Computed values

YNiGa (Pnma, no. 62) by v2-sregTM => calculated band gap 0.00 eV
TiV2Cr (P4/mmm), neutral H interstitial, 32-atom cell, from the pure elements by PET-OMat-S (machine-learned potential) => formation energy -0.58 eV
Hf4VN4(100) surface (I4/m, no. 87), slab thickness = 6.9 Å by PBEsol+DMFT => largest lasting moment of a d shell in the paramagnet 0.597 μB, largest instantaneous moment of a d shell 1.890 μB, mass enhancement of the quasiparticles 1.315
Co2NiCuAl4 (Amm2, no. 38) by HSE06 => density of states within about 0.4 eV of the Fermi level 0.283 states/eV per atom
fluorite-type platinum dialuminide by optB88-vdW => density of states within about 0.4 eV of the Fermi level 0.403 states/eV per atom
MgCdS2(010) surface (Pmmn, no. 59), slab thickness = 15.9 Å by PBEsol => electron affinity 4.04 eV
La8Rh5Ag (I-4, no. 82), Cu-on-Rh substitution (site 2 of 2), 1 out of 10 by r2SCAN => lattice constant a 9.187 Å, lattice constant c 8.908 Å, mean distance from the doped site to its 4 nearest neighbours 2.965 Å, change in volume per atom 0.531 %
rhombohedral lanthanum aluminum oxide, C-on-Al substitution, 1 out of 8 by r2SCAN => lattice constant a 5.427 Å, lattice constant c 13.13 Å, change in volume per atom 1.531 %
Zr6NbRh5(001) surface (Immm, no. 71), slab thickness = 6.9 Å by HSE06 => density of states within about 0.2 eV of the Fermi level 0.638 states/eV per atom
L12 FePd3 (Pm-3m), (311) surface, 3.5 Å film by PBEsol+DMFT => largest lasting moment of a d shell in the paramagnet 3.134 μB, largest instantaneous moment of a d shell 3.209 μB
KNaPuCl6 (Cm, no. 8) by r2SCAN (remark: doubtful: the cell isn't fully relaxed) => formation energy -2.15 eV per atom
In2Ga3P5(100) surface (I-4m2, no. 119), slab thickness = 5.9 Å by optB88-vdW => electron affinity 5.01 eV